r²SCAN+rVV10 run on Zn2I3Br (space group C2, no. 5) finished: net spin moment = 0.0 μB per atom
r²SCAN+D4 run on (Se6)(NH3)2 (space group P-1, no. 2) finished: net spin moment = 0.0 μB per atom
r²SCAN+U run on NiTiSiO5 (space group Cc, no. 9) finished: net spin moment = 0.0 μB per atom
DFT-r2SCAN run on FePO4 (space group Cmcm) finished: net spin moment = 0.0 μB per atom
r²SCAN+rVV10 run on La2RuI2 (space group P-3m1, no. 164) finished: net spin moment = 0.0 μB per atom
DFT-r2SCAN run on cupric ferrite (space group Cm, no. 8) finished: net spin moment = 0.1 μB per atom; vs experiment: CuFe2O4 (spinel): saturation moment per atom 0.186 μB
DFT-r2SCAN run on LiFeF4 (space group Pnc2, no. 30) finished: net spin moment = 0.0 μB per atom
r²SCAN+rVV10 run on PtAl2Br8 (space group C2/m, no. 12) finished: net spin moment = 0.0 μB per atom
DFT-r2SCAN run on BaPdGe3 (space group I4mm, no. 107) finished: net spin moment = 0.0 μB per atom
DFT-r2SCAN run on SmCu2O4 (space group C2/c, no. 15) (remark: 4f moments left out) finished: net spin moment = 0.0 μB per atom
DFT-PBE run on NaGd2CrS5 (space group Cmcm, no. 63) finished: net spin moment = 1.2 μB per atom
DFT-r2SCAN run on Cs2PdH2 (space group I4/mmm, no. 139) finished: net spin moment = 0.0 μB per atom